Simulation summary

| formula | symmetry | case | theory | remark | defect–dislocation interaction energy, attraction counted as positive, Fermi energy 0.12 eV above the valence band edge [eV] | defect–dislocation interaction energy, attraction counted as positive, Fermi energy 0.93 eV above the valence band edge [eV] |
|---|---|---|---|---|---|---|
| GaAs | F-43m | Sn_Ga at the As core of the 30° Shockley partial dislocation, Burgers vector 1/6⟨112⟩, line along ⟨110⟩, glide plane (111), core structure: glide set, with its core atoms paired along the line, one defect per 16.0 Å of line | HSE06 on r2SCAN geometries | the same calculation in r2SCAN missed its lab check in Si; the core shifts or is rebuilt, so it depends on the defects' spacing; includes the potential of a charged line, which depends on the cell | -0.02 | 0.51 |